We ran ωB97X-D3(BJ) on gaseous Se(OiPr)2 (name: diisopropoxoselenium) and found that its net Hirshfeld charge on the Se atom is 0.21 e and its Hirshfeld charge on each isopropoxo ligand is -0.11 e.